r2SCAN meta-GGA gives a Zn atom (bonded to 4 O at 1.91 to 2.09 Å) (the lower in coupling of 2 such) in amorphous 1:1:4 indium-gallium-zinc oxide (sample 6, generated by quenching, no defect introduced) (remark: such values missed their lab check; a learned potential made the glass) a ⁶⁷Zn NQCC (C_Q) of 22.8 MHz and an EFG asymmetry parameter η of 0.21.
HSE06 on r2SCAN geometries predicts that a Zn atom (bonded to 4 O; 3.89 Å from the defect) at an O vacancy (charge 0; the missing O was bonded to 3 Ga; nearest metals Ga at 1.5 Å, Ga at 1.5 Å, Ga at 2.4 Å, Ga at 2.9 Å and Ga at 3.3 Å) in amorphous Ga-Zn mixed oxide with a molar Ga-to-Zn ratio of 5:1 (remark: such values missed their lab check; a learned potential made the glass) has a ⁶⁷Zn NQCC (C_Q) of 17.2 MHz.